Calculated properties

Be$_8$PSb$_{15}$Si$_8$ in C2, monoclinic
functional: HSEsol
density ρ: 4.80 g/cc
formation energy ΔE$_{cp}$ relative to the most competing phases: 40 meV/atom

AgInTe$_3$Zn in C222$_1$, orthorhombic
functional: r2SCAN+rVV10
bulk modulus B: 47 GPa

MgIn2SnAs4 in I-42m, Fe on Sn's site
functional: r2SCAN+rVV10, against HSE06's band edges
acceptor energy level E$_A$ measured from the top of the valence band: 0.20 eV
depth ΔE of the deepest defect level from the closer of E$_c$ and E$_v$: 0.20 eV
defect PL peak position: 0.60 eV
classical energy barrier to non-radiative capture at the defect: 0.76 eV

Tb2Ag2Zn15 in R-3m, (0001) surface
functional: RPBE
remark: relaxed again to a volume 8% larger than its try's
adsorption energy of atomic carbon at the GGA-RPBE level: 2.31 eV

Ag$_3$Pd$_6$Te in P2$_1$/m, monoclinic
functional: DFT-PBEsol
V/N: 15.9 Å³ per atom

Al$_3$Sc$_2$(131) surface in Fdd2, orthorhombic
functional: r2SCAN+rVV10
surface energy per unit area: 1.62 J m-2

Cu3Au-type InLa$_3$ in Pm-3m, cubic
functional: DFT-PBEsol
bulk modulus B: 44 GPa

CrGeO$_4$ in Cmmm, orthorhombic
functional: r2SCAN+U
E$_{form}$: -1.96 eV per atom

BaNd$_2$O$_7$Sc$_2$ in P4$_2$/mnm, tetragonal
functional: r2SCAN+rVV10
E$_{form}$: -3.73 eV per atom

F$_{48}$Ga$_7$RuTi$_8$ in P-1, triclinic
functional: r2SCAN+U
density ρ: 3.88 g/cc
formation energy ΔE$_{cp}$ relative to the most competing phases: 33 meV/atom

MgGeTeO6 in P321
functional: DFT-r2SCAN
magnetic moment per atom: 0.00 μ_B/atom

Sc2Ir5SiB2 in P4/mbm, element: Si
functional: r2SCAN, harmonic
1D u$_{rms}$(Si) at 298 K (r2SCAN): 0.07 Å

O$_{40}$S$_7$Sn$_8$Te in C2, monoclinic, carriers: electrons
functional: DFT-HSE06
HSE06 electron effective mass along the lightest direction: 0.75 m_0
HSE06 electron effective mass along the heaviest direction: 1.10 m_0
assured DOS mass m$_d$* for electrons from HSE06: 0.87 m_0
n-type Fermi surface complexity factor N$_v$*K* from HSE06: 0.9
assured Fermi surface complexity factor for electrons from HSE06: 0.9
smallest HSE06-calculated vertical energy difference between the electron band and the next band near the CB edge: 1.2 eV

Ca$_3$F$_{40}$HgTi$_8$(111) surface in Cm, monoclinic
functional: DFT-r2SCAN
surface energy per unit area: 0.20 J m-2

hcp Al in P63/mmc
functional: DFT-r2SCAN
density ρ: 2.80 g/cc
formation energy ΔE$_{cp}$ relative to the most competing phases: 39 meV/atom
cohesive energy (E$_{coh}$): 3.55 eV per atom
density of states at the Fermi level: 0.39 per eV per atom
observed: Al (cubic, Fm-3m): density 2.7 g/cm³ (293 K); Al (fcc, Fm-3m): cohesive energy 326 kJ/mol (heat of atomization)

alpha-GeTe(01-12) surface in R3m, rhombohedral
functional: r2SCAN+D4
surface energy per unit area: 0.33 J m-2